With r2SCAN-D4/SMD//B3LYP-D4, we obtain for the aqueous cleavage of the Zr-O bond of Zr(OH)2F-OZr(OH)3 (a cluster model of ZrO2) by OH⁻ (3 further explicit waters, etchant at 1 mol/L, hydrolysis) (remark: this method missed its lab check; the metal has fewer neighbors than in many solids, so may react far more easily than its film; the metal may hold too few waters; ωB97M-V's barriers on metals are below measured ones; forms with a further bridge, which can be much lower, were left out) an activation free energy at 25 °C (largest rise from the reactants or any earlier minimum) of 46.7 kJ mol⁻¹ and a log10 of the per-bond transition state theory rate in s⁻¹ at 25 °C in 1 M etchant of 4.6.
With ωB97M-V/C-PCM//B3LYP-D4, we obtain for the aqueous cleavage of the Si-H bond of Si(SiH3)(SnH3)(OH)-H (a cluster model of SiGeSn) by water (3 further explicit waters, in pure water, an alternative to the lowest path found, associative path) (remark: this method missed its lab check; a structure keeps a stray imaginary mode) an activation free energy at 25 °C (largest rise from the reactants or any earlier minimum) of 121.0 kJ mol⁻¹.
Calculations on Si–C scission (cluster: SiF$_3$-CH$_3$, model for: low-k OSG, etchant: HF, solvent: water) (no further explicit waters, etchant at 1 mol/L, direct path with no adduct) with DLPNO-CCSD(T)/CBS//B3LYP-D4 plus ωB97M-V/SMD solvation (remark: this method missed its lab check) yield an activation free energy at 25 °C (largest rise from the reactants or any earlier minimum) of 182.8 kJ mol⁻¹ and a log10 of the per-bond transition state theory rate in s⁻¹ at 25 °C in 1 M etchant of -19.2.
Calculations on SiF$_3$–CH$_3$ + OH⁻(aq) (Si–C cleavage, low-k SiCOH cluster model) (6 further explicit waters, etchant at 1 mol/L, associative path) with r2SCAN-D4/SMD//B3LYP-D4 (remark: this method missed its lab check) yield an activation free energy at 25 °C (largest rise from the reactants or any earlier minimum) of 125.2 kJ mol⁻¹ and a log10 of the per-bond transition state theory rate in s⁻¹ at 25 °C in 1 M etchant of -9.1.
With ωB97M-V/C-PCM//B3LYP-D4, we obtain for the aqueous cleavage of the Si-O bond of Si(OH)3-OSiH3 (a cluster model of SiO2) by water (helped by acetic acid) (3 further explicit waters, etchant at 1 mol/L, associative path) (remark: this method missed its lab check) an activation free energy at 25 °C (largest rise from the reactants or any earlier minimum) of 88.2 kJ mol⁻¹ and a log10 of the per-bond transition state theory rate in s⁻¹ at 25 °C in 1 M etchant of -2.7.
With PBE0-D3(BJ)/SMD//B3LYP-D4, we obtain for neutral aqueous hydrolysis of Si(OH)$_3$–GeH$_3$ (a cluster mimicking SiGe) at the Si–Ge bond (3 further explicit waters, in pure water, associative path) (remark: this method missed its lab check; ωB97M-V's barriers for Ge and SiGe are far above those from measured etch rates) an activation free energy at 25 °C (largest rise from the reactants or any earlier minimum) of 76.4 kJ mol⁻¹ and a log10 of the Eyring rate constant per bond (s⁻¹) in pure water at 25 °C of -0.6.
With LC-ωPBE-D3(BJ)/SMD//B3LYP-D4, we obtain for the aqueous cleavage of the Si-N bond of Si(NHSiH3)2(NH2)-NHSiH3 (a cluster model of silicon nitride) by H3PO4 (3 further explicit waters, etchant at 1 mol/L, associative path) (remark: this method missed its lab check; ωB97M-V's Si-N barriers are far below those from measured etch rates) an activation free energy at 25 °C (largest rise from the reactants or any earlier minimum) of 33.3 kJ mol⁻¹ and a log10 of the per-bond transition state theory rate in s⁻¹ at 25 °C in 1 M etchant of 7.0.
With ωB97M-V/C-PCM//B3LYP-D4, we obtain for neutral aqueous hydrolysis of SiH(SiH$_3$)$_2$–GeH$_3$ (a cluster mimicking SiGe) at the Si–Ge bond (3 further explicit waters, in pure water, an alternative to the lowest path found, associative path) (remark: this method missed its lab check; ωB97M-V's barriers for Ge and SiGe are far above those from measured etch rates) an activation free energy at 25 °C (largest rise from the reactants or any earlier minimum) of 145.9 kJ mol⁻¹.
With ωB97M-V/C-PCM//B3LYP-D4, we obtain for the oxidation of the Ge–Ge bond in the germanium cluster model Ge(GeH$_3$)$_3$–GeH$_3$ by peracetic acid in aqueous solution (3 further explicit waters, etchant at 1 mol/L, one-step oxidation) (remark: this method missed its lab check; B3LYP-D4 and ωB97M-V disagree, so the saddle may be misplaced; probably too high, as this functional overestimates saddles with a long O-O bond; ωB97M-V's barriers for Ge and SiGe are far above those from measured etch rates) an activation free energy at 25 °C (largest rise from the reactants or any earlier minimum) of 173.4 kJ mol⁻¹ and a log10 of the per-bond transition state theory rate in s⁻¹ at 25 °C in 1 M etchant of -17.6.
With ωB97M-V/SMD//B3LYP-D4, we obtain for the aqueous cleavage of the Ga-O bond of [Ga(OH)3-OSi(OH)3]⁻ (a cluster model of a silicate of Ga) by HCl (3 further explicit waters, etchant at 1 mol/L, its parts already together, an alternative to the lowest path found, a path on which the metal first binds the new group) (remark: this method missed its lab check; the vibrations don't confirm a saddle; the metal has fewer neighbors than in many solids, so may react far more easily than its film; the metal may hold too few waters; ωB97M-V's barriers on metals are below measured ones; forms with a further bridge, which can be much lower, were left out) an activation free energy at 25 °C (largest rise from the reactants or any earlier minimum) of 54.5 kJ mol⁻¹.
Calculations on the wet-etch step in which HF and H$_3$O⁺ in water jointly break the Si-O bond of the SiO$_2$ cluster model SiF$_3$-OSiF$_3$ (3 further explicit waters, etchant at 1 mol/L, its parts already together, an alternative to the lowest path found, associative path) with PBE0-D3(BJ)/SMD//B3LYP-D4 (remark: this method missed its lab check) yield an activation free energy at 25 °C (largest rise from the reactants or any earlier minimum) of 51.3 kJ mol⁻¹.
With LC-ωPBE-D3(BJ)/SMD//B3LYP-D4, we obtain for the aqueous cleavage of the Hf-O bond of Hf(OH)3-OAl(OH)2(H2O) (a cluster model of doped or mixed HfO2) by H3PO4 (3 further explicit waters, etchant at 1 mol/L, a path on which the metal first binds the new group) (remark: this method missed its lab check; the metal has fewer neighbors than in many solids, so may react far more easily than its film; the metal may hold too few waters; ωB97M-V's barriers on metals are below measured ones; forms with a further bridge, which can be much lower, were left out) an activation free energy at 25 °C (largest rise from the reactants or any earlier minimum) of 61.7 kJ mol⁻¹ and a log10 of the per-bond transition state theory rate in s⁻¹ at 25 °C in 1 M etchant of 2.0.
With ωB97M-V/SMD//B3LYP-D4, we obtain for the wet-etch step in which aqueous NH$_2$O⁻ breaks the Si-H bond of the silicon model cluster SiH(SiH$_3$)$_2$-H (3 further explicit waters, etchant at 1 mol/L, associative path) (remark: this method missed its lab check) an activation free energy at 25 °C (largest rise from the reactants or any earlier minimum) of 71.0 kJ mol⁻¹, a log10 of the per-bond transition state theory rate in s⁻¹ at 25 °C in 1 M etchant of 0.4 and a log k$_2$ (Eyring, per bond, k$_2$ in M⁻¹ s⁻¹, 25 °C, infinite dilution) of 0.4.
With LC-ωPBE-D3(BJ)/SMD//B3LYP-D4, we obtain for the aqueous cleavage of the Si-O bond of Si(OH)2-O in the ring Si(OH)2O(SiH2O) (a cluster model of strained SiO2) by water (3 further explicit waters, in pure water, associative path) (remark: this method missed its lab check) an activation free energy at 25 °C (largest rise from the reactants or any earlier minimum) of 32.4 kJ mol⁻¹ and a log10 of the Eyring rate constant per bond (s⁻¹) in pure water at 25 °C of 7.1.
Calculations on the aqueous oxidation of the Si-B bond of SiH2(OH)-BH3⁻ (a cluster model of boron-doped silicon) by HO2⁻ (3 further explicit waters, etchant at 1 mol/L, an alternative to the lowest path found, multistep oxidation) with ωB97M-V/SMD//B3LYP-D4 (remark: this method missed its lab check; continuum solvation is poor at so high a charge) yield an activation free energy at 25 °C (largest rise from the reactants or any earlier minimum) of 92.2 kJ mol⁻¹.
Calculations on the aqueous-phase oxidation of SiH(GeH$_3$)(OH)-GeH$_3$ (a cluster representing SiGe) at the Si-Ge bond by the HO$_2$⁻ ion (3 further explicit waters, etchant at 1 mol/L, multistep oxidation) with r2SCAN-D4/SMD//B3LYP-D4 (remark: this method missed its lab check; ωB97M-V's barriers for Ge and SiGe are far above those from measured etch rates) yield an activation free energy at 25 °C (largest rise from the reactants or any earlier minimum) of 37.6 kJ mol⁻¹ and a log10 of the per-bond transition state theory rate in s⁻¹ at 25 °C in 1 M etchant of 6.2.
Calculations on the aqueous-phase oxidation of Ge(SiH$_3$)(OH)$_2$-SiH$_3$ (a cluster representing SiGe) at the Ge-Si bond by the HO$_2$⁻ ion (3 further explicit waters, etchant at 1 mol/L, multistep oxidation) with r2SCAN-D4/SMD//B3LYP-D4 (remark: this method missed its lab check; another path, with a much lower barrier, may be taken instead; ωB97M-V's barriers for Ge and SiGe are far above those from measured etch rates) yield an activation free energy at 25 °C (largest rise from the reactants or any earlier minimum) of 20.7 kJ mol⁻¹ and a log10 of the per-bond transition state theory rate in s⁻¹ at 25 °C in 1 M etchant of 9.2.
With r2SCAN-D4/SMD//B3LYP-D4, we obtain for SiF$_3$–CH$_3$ + HF$_2$⁻(aq) (Si–C cleavage, low-k SiCOH cluster model) (2 further explicit waters, etchant at 1 mol/L, associative path) (remark: this method missed its lab check) an activation free energy at 25 °C (largest rise from the reactants or any earlier minimum) of 101.7 kJ mol⁻¹ and a log10 of the per-bond transition state theory rate in s⁻¹ at 25 °C in 1 M etchant of -5.0.
Calculations on the breaking of the Ge-Te bond in a cluster model of GeTe, GeH$_2$(OH)-TeGeH$_3$, on reaction with HCl in the aqueous phase (3 further explicit waters, etchant at 1 mol/L, its parts already together, direct path with no adduct) with ωB97M-V/C-PCM//B3LYP-D4 (remark: this method missed its lab check) yield an activation free energy at 25 °C (largest rise from the reactants or any earlier minimum) of 64.5 kJ mol⁻¹ and a log10 of the pseudo-first-order Eyring rate constant per bond in s⁻¹ at 25 °C and 1 mol/L preassociated etchant of 1.5.
Calculations on the aqueous cleavage of the Si-N bond of Si(NHSiH3)2F-NHSiH3 (a cluster model of silicon nitride) by water (helped by NH4⁺) (3 further explicit waters, etchant at 1 mol/L, an alternative to the lowest path found, associative path) with ωB97M-V/C-PCM//B3LYP-D4 (remark: this method missed its lab check; ωB97M-V's Si-N barriers are far below those from measured etch rates) yield an activation free energy at 25 °C (largest rise from the reactants or any earlier minimum) of 82.9 kJ mol⁻¹.
Calculations on the oxidation of the Si–Si bond in the silicon cluster model SiF$_3$-SiH$_3$ by HO$_2$⁻ in aqueous solution (3 further explicit waters, etchant at 1 mol/L, multistep oxidation) with LC-ωPBE-D3(BJ)/SMD//B3LYP-D4 (remark: this method missed its lab check) yield an activation free energy at 25 °C (largest rise from the reactants or any earlier minimum) of 70.8 kJ mol⁻¹ and a log10 of the per-bond transition state theory rate in s⁻¹ at 25 °C in 1 M etchant of 0.4.
With PBE0-D3(BJ)/SMD//B3LYP-D4, we obtain for the breaking of the Ga-P bond in a cluster model of GaP, GaCl$_2$(H$_2$O)-PH$_2$, on reaction with HCl in the aqueous phase (3 further explicit waters, etchant at 1 mol/L, its parts already together, a path on which the metal first binds the new group) (remark: this method missed its lab check; the metal has fewer neighbors than in many solids, so may react far more easily than its film; the metal may hold too few waters; ωB97M-V's barriers on metals are below measured ones) an activation free energy at 25 °C (largest rise from the reactants or any earlier minimum) of 22.8 kJ mol⁻¹ and a log10 of the pseudo-first-order Eyring rate constant per bond in s⁻¹ at 25 °C and 1 mol/L preassociated etchant of 8.8.
With PBE0-D3(BJ)/SMD//B3LYP-D4, we obtain for the aqueous-phase Ge–O bond-breaking reaction between H$_3$PO$_4$ and Ge(OH)$_3$-OH (3 further explicit waters, etchant at 1 mol/L, associative path) (remark: this method missed its lab check) an activation free energy at 25 °C (largest rise from the reactants or any earlier minimum) of 32.9 kJ mol⁻¹ and a log10 of the per-bond transition state theory rate in s⁻¹ at 25 °C in 1 M etchant of 7.0.
Calculations on the aqueous-phase oxidation of SiH$_3$-GeH$_3$ (a cluster representing SiGe) at the Si-Ge bond by the HO$_2$⁻ ion (3 further explicit waters, etchant at 1 mol/L, multistep oxidation) with ωB97M-V/SMD//B3LYP-D4 (remark: this method missed its lab check; ωB97M-V's barriers for Ge and SiGe are far above those from measured etch rates) yield an activation free energy at 25 °C (largest rise from the reactants or any earlier minimum) of 48.5 kJ mol⁻¹, a log10 of the per-bond transition state theory rate in s⁻¹ at 25 °C in 1 M etchant of 4.3 and a log k$_2$ (Eyring, per bond, k$_2$ in M⁻¹ s⁻¹, 25 °C, infinite dilution) of 4.3.